Relaxed structures from a DFT study of Ni substituting for Sc at the Σ3 (112)[1-10] symmetric tilt grain boundary in L12 Al3Sc

They can include metastable forms and reference structures, such as a clean host or a free molecule. Learned potentials proposed many of the starting structures, and made any amorphous part.

A slab (180 Al and 60 Sc atoms, net moment 0.6 μB), relaxed in r2SCAN with the first 40 atoms held:
240
Lattice="11.5587 7.0782 0 -11.5587 7.0782 0 0 0 37.88" pbc="T T F"
Sc -2.837 4.815 17.928
Sc 2.929 4.818 17.918
Sc -2.837 11.892 17.928
Sc 2.929 11.896 17.918
Al -5.735 4.847 17.97
Al 0.047 4.75 18.023
Al 5.824 4.847 17.97
Al 0.047 11.828 18.023
Al -9.948 7.14 18.99
Al -1.516 7.138 18.99
Al 1.611 7.14 18.99
Al 10.043 7.139 18.99
Al -7.164 7.185 18.992
Al -4.304 7.18 18.992
Al 4.395 7.185 18.992
Al 7.255 7.18 18.992
Sc 0.047 2.251 20.009
Sc 0.047 9.329 20.009
Al -7.126 4.617 20.231
Al -4.346 4.615 20.234
Al 4.433 4.617 20.231
Al 7.213 4.615 20.234
Al -1.445 4.704 20.295
Al 1.534 4.707 20.292
Al -1.445 11.782 20.295
Al 1.534 11.785 20.292
Sc -2.911 2.212 20.728
Sc 2.998 2.212 20.741
Al -5.736 9.197 20.747
Al 5.823 9.198 20.747
Sc -2.911 9.29 20.728
Sc 2.998 9.29 20.741
Al -7.139 6.947 21.748
Al 4.42 6.946 21.748
Al -10.132 7.026 21.709
Al -1.352 7.026 21.714
Al 1.427 7.026 21.709
Al 10.207 7.026 21.714
Al -4.331 6.947 21.751
Al 7.228 6.947 21.751
Al 2.54 3.748 5.545
Al -2.546 7.134 6.461
Al 8.889 7.193 6.541
Al 0.125 7.719 6.544
Al -5.55 7.188 6.692
Al 6.063 7.216 6.693
Al -7.224 9.433 7.133
Al 1.676 9.701 7.114
Al -1.504 2.429 7.242
Al -4.244 9.461 7.242
Al 4.427 9.454 7.216
Al -1.598 9.621 7.189
Al 1.394 2.262 7.292
Sc 0.065 4.919 7.275
Al 7.368 9.493 7.287
Sc -0.047 12.164 7.421
Al -5.73 4.779 7.971
Al 5.808 4.801 8.013
Sc 3.024 11.915 8.034
Sc -2.917 4.823 8.101
Sc 3.013 4.78 8.077
Sc -2.954 11.916 8.087
Al 1.542 7.195 8.766
Al -10.073 7.167 8.863
Al -7.196 7.211 8.928
Al -1.372 7.192 8.885
Al 4.414 7.207 8.909
Al 10.14 7.219 8.946
Al -4.214 7.226 8.998
Al 7.342 7.232 9.039
Al 2.956 9.534 9.679
Sc 0.065 9.586 9.685
Al 2.914 2.44 9.754
Al -2.832 2.466 9.787
Sc 0.035 2.49 9.782
Sc -5.752 9.549 9.771
Al -2.842 9.546 9.755
Sc 5.842 9.556 9.836
Al -1.36 4.876 10.505
Al 1.453 4.873 10.472
Al 1.464 11.949 10.479
Al -1.365 11.954 10.492
Al -7.186 4.843 10.567
Al -4.287 4.849 10.592
Al 4.378 4.838 10.584
Al 7.27 4.84 10.596
Al 0.055 0.128 11.414
Sc -8.627 7.2 11.444
Al -5.735 7.2 11.428
Al 0.064 7.227 11.378
Sc 2.939 7.204 11.403
Al 5.824 7.199 11.449
Sc -2.828 7.197 11.454
Sc 8.722 7.199 11.503
Al -1.383 9.564 12.243
Al 1.485 9.567 12.23
Al -1.389 2.484 12.289
Al 1.496 2.487 12.27
Al -7.179 9.549 12.283
Al -4.29 9.547 12.282
Al 4.377 9.553 12.288
Al 7.272 9.555 12.312
Sc -5.737 4.848 13.084
Al -2.83 4.834 13.088
Al 2.927 4.835 13.067
Sc 5.826 4.842 13.09
Sc 0.051 4.854 13.053
Al -2.829 11.901 13.088
Sc 0.046 11.925 13.057
Al 2.922 11.909 13.068
Al -10.073 7.215 13.943
Al -7.189 7.215 13.933
Al -4.277 7.215 13.938
Al -1.387 7.217 13.933
Al 1.492 7.215 13.922
Al 4.365 7.217 13.931
Al 7.276 7.214 13.955
Al 10.172 7.211 13.961
Al 0.049 2.482 14.817
Sc 2.942 2.484 14.842
Al -5.732 9.572 14.813
Sc -2.844 9.556 14.836
Al 0.046 9.555 14.792
Sc 2.934 9.561 14.829
Al 5.821 9.574 14.816
Sc -2.846 2.48 14.855
Al -7.184 4.868 15.547
Al 1.478 4.854 15.548
Al 4.374 4.871 15.547
Al -4.283 4.871 15.553
Al -1.386 4.854 15.553
Al 7.276 4.864 15.556
Al -1.383 11.922 15.558
Al 1.476 11.926 15.55
Sc -5.735 7.22 16.411
Sc 5.823 7.219 16.415
Sc 0.047 0.115 16.483
Al -8.611 7.217 16.457
Al -2.858 7.216 16.461
Sc 0.047 7.195 16.471
Al 2.947 7.218 16.452
Al 8.701 7.215 16.468
Al 1.543 9.474 17.447
Al -1.449 2.395 17.459
Al 1.543 2.396 17.454
Al -1.451 9.472 17.453
Al -7.156 9.506 17.56
Al -4.309 9.504 17.567
Al 4.402 9.506 17.558
Al 7.248 9.504 17.575
Al -2.857 4.576 22.625
Al 2.944 4.574 22.624
Al -2.857 11.655 22.625
Al 2.944 11.653 22.623
Sc -5.739 4.564 22.656
Sc 0.046 4.615 22.652
Sc 5.819 4.564 22.656
Sc 0.046 11.694 22.651
Al -1.382 2.222 23.289
Al 1.465 2.22 23.291
Al -4.29 9.28 23.35
Al -1.382 9.3 23.288
Al 1.465 9.298 23.291
Al -7.175 9.281 23.356
Al 4.383 9.281 23.356
Al 7.269 9.28 23.35
Sc -8.63 6.974 24.237
Al -5.73 6.966 24.233
Al 0.036 6.985 24.223
Sc 2.929 6.974 24.237
Al 5.829 6.966 24.233
Al 0.036 14.062 24.223
Sc -2.843 6.971 24.262
Sc 8.715 6.971 24.262
Al -7.177 4.61 25.11
Al -4.293 4.611 25.101
Al -1.399 4.611 25.089
Al 1.488 4.612 25.1
Al 4.381 4.61 25.11
Al 7.265 4.611 25.101
Al -1.399 11.69 25.089
Al 1.488 11.691 25.1
Al -2.841 2.235 25.895
Sc 0.035 2.249 25.861
Al 2.933 2.243 25.914
Sc -5.723 9.32 25.879
Al -2.841 9.313 25.895
Sc 0.035 9.328 25.86
Al 2.933 9.322 25.914
Sc 5.836 9.32 25.879
Al -10.111 6.968 26.729
Al -7.14 6.963 26.731
Al 1.448 6.968 26.728
Al 4.419 6.963 26.731
Al -4.289 6.959 26.797
Al -1.398 6.962 26.791
Al 7.269 6.959 26.797
Al 10.16 6.962 26.791
Sc -2.843 4.563 27.541
Sc -2.843 11.641 27.541
Al -5.717 4.586 27.649
Al 0.028 4.587 27.639
Sc 2.933 4.628 27.608
Al 5.842 4.586 27.649
Al 0.029 11.666 27.639
Sc 2.933 11.706 27.608
Al 1.449 2.273 28.44
Al -7.139 9.352 28.442
Al 1.448 9.352 28.44
Al 4.42 9.353 28.442
Al -1.379 2.227 28.45
Al -4.305 9.303 28.455
Al -1.379 9.305 28.45
Al 7.253 9.303 28.455
Al -8.625 7.114 28.991
Al 2.934 7.114 28.99
Al -2.843 6.848 29.33
Al 8.715 6.848 29.33
Sc -5.774 6.954 29.366
Sc 0.089 6.953 29.363
Sc 5.785 6.954 29.366
Sc 0.089 14.031 29.363
Al -7.057 4.491 30.185
Al -4.261 4.542 30.177
Al -1.426 4.542 30.18
Al 1.365 4.492 30.177
Al 4.502 4.49 30.184
Al 7.298 4.542 30.177
Al -1.426 11.621 30.18
Al 1.365 11.57 30.178
Sc -2.84 2.107 30.911
Sc 2.938 2.116 30.923
Al 0.013 2.339 30.923
Sc -2.84 9.186 30.911
Sc 2.938 9.194 30.923
Al -5.701 9.417 30.929
Al 0.013 9.417 30.922
Al 5.858 9.417 30.929
Al -8.632 6.218 31.403
Al 2.927 6.218 31.401

A slab (180 Al, 1 Ni and 59 Sc atoms, net moment 0.8 μB), relaxed in r2SCAN with the first 40 atoms held:
240
Lattice="11.5587 7.0782 0 -11.5587 7.0782 0 0 0 37.88" pbc="T T F"
Sc -2.837 4.815 17.928
Sc 2.929 4.818 17.918
Sc -2.837 11.892 17.928
Sc 2.929 11.896 17.918
Al -5.735 4.847 17.97
Al 0.047 4.75 18.023
Al 5.824 4.847 17.97
Al 0.047 11.828 18.023
Al -9.948 7.14 18.99
Al -1.516 7.138 18.99
Al 1.611 7.14 18.99
Al 10.043 7.139 18.99
Al -7.164 7.185 18.992
Al -4.304 7.18 18.992
Al 4.395 7.185 18.992
Al 7.255 7.18 18.992
Sc 0.047 2.251 20.009
Sc 0.047 9.329 20.009
Al -7.126 4.617 20.231
Al -4.346 4.615 20.234
Al 4.433 4.617 20.231
Al 7.213 4.615 20.234
Al -1.445 4.704 20.295
Al 1.534 4.707 20.292
Al -1.445 11.782 20.295
Al 1.534 11.785 20.292
Sc -2.911 2.212 20.728
Sc 2.998 2.212 20.741
Al -5.736 9.197 20.747
Al 5.823 9.198 20.747
Sc -2.911 9.29 20.728
Sc 2.998 9.29 20.741
Al -7.139 6.947 21.748
Al 4.42 6.946 21.748
Al -10.132 7.026 21.709
Al -1.352 7.026 21.714
Al 1.427 7.026 21.709
Al 10.207 7.026 21.714
Al -4.331 6.947 21.751
Al 7.228 6.947 21.751
Al -2.56 7.115 6.483
Al 8.998 7.115 6.482
Al 0.108 0.629 6.585
Al 0.108 7.707 6.585
Al -5.494 7.108 6.699
Al 6.065 7.108 6.699
Al 1.718 2.564 7.125
Al 1.717 9.643 7.125
Al -1.657 2.514 7.182
Al -7.131 9.4 7.236
Al 4.427 9.401 7.235
Al -1.657 9.592 7.182
Al -4.277 9.436 7.282
Al 7.282 9.436 7.282
Sc -0.048 4.976 7.474
Sc -0.049 12.055 7.474
Al -5.76 4.739 7.983
Al 5.798 4.739 7.983
Sc 3.022 4.82 8.019
Sc 3.022 11.898 8.019
Sc -2.984 4.817 8.106
Sc -2.984 11.895 8.106
Al -10.012 7.202 8.793
Al 1.546 7.202 8.794
Al -7.165 7.206 8.936
Al -1.416 7.204 8.917
Al 4.394 7.206 8.935
Al 10.142 7.205 8.917
Al -4.236 7.225 9.043
Al 7.322 7.225 9.043
Sc 0.058 2.498 9.682
Al 2.951 2.456 9.707
Al 2.951 9.534 9.706
Sc 0.058 9.577 9.682
Al -2.844 2.46 9.78
Sc -5.724 9.546 9.846
Al -2.844 9.538 9.78
Sc 5.834 9.546 9.846
Al -1.358 4.87 10.49
Al 1.458 4.878 10.46
Al -1.357 11.948 10.49
Al 1.459 11.956 10.46
Al -7.194 4.842 10.57
Al -4.292 4.84 10.613
Al 4.365 4.842 10.57
Al 7.267 4.84 10.613
Al 0.063 0.14 11.379
Sc -8.628 7.207 11.429
Al 0.062 7.218 11.379
Sc 2.93 7.207 11.429
Al -5.739 7.195 11.454
Sc -2.831 7.193 11.476
Al 5.819 7.195 11.454
Sc 8.727 7.193 11.476
Al 1.485 2.497 12.231
Al 1.486 9.575 12.231
Al -1.377 2.488 12.253
Al -7.184 9.548 12.297
Al -4.282 9.548 12.312
Al 4.375 9.549 12.297
Al 7.276 9.548 12.312
Al -1.378 9.566 12.254
Sc -5.737 4.84 13.09
Al -2.826 4.826 13.088
Al 2.92 4.835 13.065
Sc 5.822 4.84 13.09
Sc 0.051 4.855 13.052
Al -2.826 11.904 13.089
Sc 0.051 11.933 13.052
Al 2.92 11.914 13.066
Al -10.071 7.218 13.929
Al -7.194 7.213 13.937
Al -1.385 7.216 13.943
Al 1.488 7.218 13.929
Al 4.365 7.213 13.937
Al 10.174 7.216 13.943
Al -4.278 7.213 13.951
Al 7.281 7.213 13.951
Sc -2.842 2.479 14.847
Al 0.048 2.481 14.798
Sc 2.936 2.484 14.834
Al -5.735 9.572 14.82
Sc -2.842 9.558 14.848
Al 0.047 9.559 14.799
Sc 2.936 9.563 14.834
Al 5.824 9.572 14.82
Al -7.186 4.87 15.547
Al 1.477 4.853 15.547
Al 4.373 4.87 15.547
Al 1.477 11.931 15.547
Al -1.383 4.849 15.555
Al -4.281 4.866 15.556
Al 7.277 4.867 15.556
Al -1.383 11.928 15.555
Sc -5.735 7.219 16.415
Sc 5.824 7.219 16.415
Sc 0.047 0.117 16.475
Al -8.611 7.219 16.455
Al -2.856 7.215 16.464
Sc 0.047 7.195 16.475
Al 2.948 7.219 16.454
Al 8.702 7.215 16.464
Al -1.448 2.396 17.454
Al 1.544 2.396 17.451
Al -1.448 9.473 17.455
Al 1.544 9.474 17.451
Al -7.157 9.506 17.561
Al -4.309 9.504 17.574
Al 4.403 9.506 17.561
Al 7.251 9.504 17.574
Al -2.858 4.577 22.628
Al 2.945 4.575 22.62
Al -2.856 11.653 22.626
Al 2.943 11.652 22.621
Sc -5.738 4.566 22.663
Sc 0.044 4.615 22.65
Sc 5.822 4.563 22.654
Sc 0.043 11.695 22.652
Al -1.382 2.224 23.29
Al 1.469 2.222 23.289
Al -1.383 9.298 23.283
Al 1.462 9.296 23.284
Al -7.177 9.284 23.356
Al -4.292 9.278 23.353
Al 4.386 9.278 23.352
Al 7.268 9.279 23.352
Sc -8.628 6.973 24.236
Al -5.732 6.969 24.239
Al 0.033 6.98 24.225
Sc 2.927 6.971 24.244
Al 5.829 6.964 24.238
Al 0.038 14.067 24.219
Sc -2.851 6.971 24.268
Sc 8.723 6.973 24.255
Al -7.18 4.608 25.108
Al -4.295 4.61 25.117
Al -1.406 4.61 25.097
Al 1.486 4.615 25.097
Al 4.381 4.609 25.103
Al 7.273 4.608 25.102
Al -1.397 11.694 25.093
Al 1.487 11.693 25.09
Sc 0.029 9.325 25.844
Al -2.838 2.241 25.898
Al 2.933 2.246 25.909
Sc 0.041 2.254 25.852
Sc -5.725 9.326 25.881
Al -2.845 9.316 25.903
Al 2.923 9.328 25.881
Sc 5.831 9.313 25.889
Al -10.116 6.974 26.723
Al -7.133 6.966 26.737
Al 1.463 6.976 26.747
Al -4.303 6.959 26.829
Al -1.42 6.962 26.774
Al 4.389 6.965 26.753
Al 7.302 6.956 26.765
Al 10.176 6.967 26.8
Sc -2.862 4.561 27.585
Al 0.032 4.587 27.634
Sc 2.945 4.638 27.578
Sc -2.825 11.645 27.561
Sc 2.927 11.706 27.573
Al -5.751 4.578 27.695
Al 5.844 4.578 27.663
Al 0.051 11.666 27.651
Al 1.449 2.318 28.431
Al -1.373 9.305 28.437
Al 1.442 9.323 28.375
Al 4.396 9.305 28.391
Al 7.266 9.293 28.443
Al -7.127 9.382 28.434
Al -1.356 2.234 28.452
Al -4.298 9.305 28.473
Al -8.628 7.156 28.946
Al 2.875 7.012 29.189
Sc -0.009 6.947 29.29
Sc 5.889 6.928 29.258
Al 8.787 6.855 29.339
Al -2.898 6.861 29.354
Sc -5.826 6.967 29.439
Sc 0.144 14.04 29.398
Al -7.221 4.433 30.216
Al -4.352 4.517 30.224
Al -1.417 4.575 30.195
Al 1.496 4.623 30.196
Al 7.341 4.573 30.182
Al 1.501 11.515 30.208
Al -1.316 11.596 30.184
Al 4.349 4.72 30.347
Ni 2.913 9.357 30.251
Sc -2.831 2.134 30.892
Sc 2.946 2.179 30.888
Al 0.046 2.433 30.922
Sc -2.785 9.21 30.914
Al 0.152 9.323 30.892
Al 5.757 9.358 30.854
Al -5.723 9.541 30.926
Al -8.633 6.339 31.35
Al 4.023 7.488 31.462

A slab (180 Al and 60 Sc atoms, net moment 0.8 μB), relaxed in r2SCAN with the first 40 atoms held:
240
Lattice="11.5587 7.0782 0 -11.5587 7.0782 0 0 0 37.88" pbc="T T F"
Sc -2.837 4.815 17.928
Sc 2.929 4.818 17.918
Sc -2.837 11.892 17.928
Sc 2.929 11.896 17.918
Al -5.735 4.847 17.97
Al 0.047 4.75 18.023
Al 5.824 4.847 17.97
Al 0.047 11.828 18.023
Al -9.948 7.14 18.99
Al -1.516 7.138 18.99
Al 1.611 7.14 18.99
Al 10.043 7.139 18.99
Al -7.164 7.185 18.992
Al -4.304 7.18 18.992
Al 4.395 7.185 18.992
Al 7.255 7.18 18.992
Sc 0.047 2.251 20.009
Sc 0.047 9.329 20.009
Al -7.126 4.617 20.231
Al -4.346 4.615 20.234
Al 4.433 4.617 20.231
Al 7.213 4.615 20.234
Al -1.445 4.704 20.295
Al 1.534 4.707 20.292
Al -1.445 11.782 20.295
Al 1.534 11.785 20.292
Sc -2.911 2.212 20.728
Sc 2.998 2.212 20.741
Al -5.736 9.197 20.747
Al 5.823 9.198 20.747
Sc -2.911 9.29 20.728
Sc 2.998 9.29 20.741
Al -7.139 6.947 21.748
Al 4.42 6.946 21.748
Al -10.132 7.026 21.709
Al -1.352 7.026 21.714
Al 1.427 7.026 21.709
Al 10.207 7.026 21.714
Al -4.331 6.947 21.751
Al 7.228 6.947 21.751
Al -2.561 7.116 6.482
Al 8.999 7.116 6.482
Al 0.109 0.63 6.584
Al 0.108 7.709 6.584
Al -5.494 7.11 6.699
Al 6.065 7.11 6.699
Al 1.718 2.567 7.122
Al 1.718 9.645 7.123
Al -1.658 2.515 7.181
Al -7.132 9.401 7.235
Al 4.427 9.401 7.235
Al -1.658 9.593 7.182
Al -4.277 9.437 7.282
Al 7.282 9.437 7.281
Sc -0.049 4.977 7.474
Sc -0.049 12.056 7.474
Al -5.761 4.74 7.982
Al 5.798 4.74 7.982
Sc 3.022 4.821 8.019
Sc 3.022 11.899 8.019
Sc -2.984 4.818 8.106
Sc -2.984 11.896 8.106
Al -10.012 7.203 8.793
Al 1.546 7.202 8.793
Al -7.165 7.206 8.935
Al -1.416 7.205 8.916
Al 4.393 7.206 8.935
Al 10.142 7.205 8.916
Al -4.237 7.226 9.043
Al 7.322 7.226 9.043
Sc 0.058 2.499 9.682
Al 2.95 2.457 9.706
Al 2.95 9.535 9.706
Sc 0.058 9.577 9.682
Al -2.844 2.46 9.78
Sc -5.725 9.547 9.845
Al -2.844 9.539 9.78
Sc 5.834 9.547 9.846
Al -1.358 4.87 10.49
Al 1.458 4.878 10.46
Al -1.358 11.949 10.489
Al 1.458 11.956 10.46
Al -7.194 4.843 10.57
Al -4.292 4.84 10.613
Al 4.365 4.843 10.57
Al 7.266 4.84 10.613
Al 0.062 0.14 11.379
Sc -8.629 7.208 11.429
Al 0.062 7.218 11.379
Sc 2.93 7.207 11.429
Al -5.74 7.196 11.453
Sc -2.832 7.194 11.476
Al 5.819 7.196 11.453
Sc 8.727 7.194 11.476
Al 1.485 2.497 12.231
Al 1.485 9.575 12.231
Al -1.378 2.488 12.253
Al -7.184 9.549 12.297
Al -4.282 9.548 12.312
Al 4.374 9.549 12.297
Al 7.276 9.548 12.312
Al -1.378 9.566 12.253
Sc -5.737 4.841 13.09
Al -2.827 4.826 13.088
Al 2.92 4.835 13.065
Sc 5.822 4.84 13.089
Sc 0.05 4.855 13.052
Al -2.827 11.904 13.088
Sc 0.05 11.934 13.052
Al 2.92 11.914 13.066
Al -10.071 7.218 13.929
Al -7.194 7.214 13.937
Al -1.385 7.216 13.943
Al 1.488 7.218 13.929
Al 4.365 7.213 13.937
Al 10.174 7.216 13.943
Al -4.278 7.213 13.951
Al 7.28 7.213 13.951
Sc -2.842 2.479 14.847
Al 0.047 2.481 14.798
Sc 2.936 2.485 14.834
Al -5.735 9.572 14.82
Sc -2.842 9.558 14.847
Al 0.047 9.559 14.798
Sc 2.936 9.563 14.834
Al 5.824 9.572 14.82
Al -7.186 4.87 15.547
Al 1.477 4.853 15.547
Al 4.373 4.87 15.547
Al 1.477 11.931 15.547
Al -1.383 4.85 15.555
Al -4.282 4.866 15.556
Al 7.277 4.867 15.556
Al -1.383 11.928 15.555
Sc -5.735 7.219 16.415
Sc 5.824 7.219 16.415
Sc 0.046 0.118 16.476
Al -8.611 7.219 16.455
Al -2.857 7.215 16.465
Sc 0.047 7.196 16.475
Al 2.948 7.219 16.454
Al 8.702 7.215 16.464
Al -1.449 2.395 17.455
Al 1.544 2.396 17.451
Al -1.448 9.473 17.455
Al 1.544 9.474 17.451
Al -7.156 9.507 17.561
Al -4.309 9.503 17.573
Al 4.402 9.507 17.56
Al 7.25 9.504 17.573
Al -2.858 4.575 22.625
Al 2.944 4.575 22.622
Sc 5.82 4.559 22.648
Al -2.855 11.649 22.623
Al 2.944 11.649 22.627
Sc -5.741 4.565 22.662
Sc 0.045 4.616 22.65
Sc 0.048 11.693 22.651
Al -1.382 2.223 23.289
Al 1.469 2.221 23.29
Al -4.29 9.276 23.35
Al -1.378 9.297 23.289
Al 1.466 9.297 23.296
Al -7.177 9.281 23.355
Al 4.383 9.28 23.36
Al 7.267 9.281 23.352
Sc -8.629 6.969 24.238
Al -5.732 6.962 24.24
Al 0.038 6.983 24.232
Sc 2.927 6.975 24.249
Al 5.825 6.966 24.232
Sc 8.721 6.969 24.246
Al 0.039 14.062 24.22
Sc -2.848 6.968 24.264
Al -7.181 4.604 25.122
Al -4.292 4.605 25.109
Al -1.4 4.611 25.092
Al 1.487 4.617 25.099
Al 4.379 4.607 25.097
Al 7.268 4.603 25.084
Al -1.396 11.686 25.084
Al 1.488 11.688 25.109
Al -2.838 2.239 25.886
Al 2.933 2.241 25.907
Sc 0.044 2.251 25.854
Sc -5.726 9.317 25.877
Al -2.844 9.314 25.889
Sc 0.037 9.32 25.873
Al 2.927 9.33 25.912
Sc 5.829 9.313 25.895
Al -10.111 6.965 26.729
Al -7.139 6.956 26.743
Al 7.285 6.957 26.742
Al -4.295 6.953 26.811
Al -1.407 6.965 26.786
Al 1.478 6.978 26.77
Al 4.372 6.971 26.757
Al 10.17 6.963 26.776
Sc -2.856 11.649 27.525
Sc -2.834 4.565 27.556
Al 0.045 4.595 27.64
Sc 2.946 4.627 27.578
Al 5.832 4.567 27.637
Al 0.022 11.669 27.637
Sc 2.931 11.691 27.639
Al -5.717 4.58 27.668
Al -1.356 2.245 28.435
Al 1.464 2.304 28.433
Al -4.305 9.296 28.441
Al -1.402 9.321 28.445
Al 7.272 9.31 28.446
Al -7.144 9.358 28.428
Al 1.458 9.321 28.455
Al 4.394 9.316 28.457
Al -8.633 7.125 28.976
Sc 5.868 6.933 29.201
Al -2.865 6.859 29.341
Al 8.75 6.87 29.285
Sc 0.029 6.975 29.32
Al 2.906 6.971 29.265
Sc -5.789 6.965 29.406
Sc 0.094 14.069 29.364
Al 7.293 4.571 30.149
Al -6.99 4.462 30.205
Al -4.248 4.531 30.214
Al -1.395 4.579 30.194
Al 1.513 4.596 30.192
Al -1.455 11.649 30.17
Al 1.295 11.592 30.154
Al 4.407 4.62 30.277
Sc -2.792 2.112 30.89
Sc 2.947 2.126 30.906
Al 0.06 2.43 30.916
Sc -2.878 9.214 30.909
Al 5.832 9.3 30.916
Al -0.044 9.431 30.906
Al -5.734 9.494 30.901
Sc 2.865 9.325 30.966
Al -8.61 6.164 31.357
Al 4.247 6.977 31.606
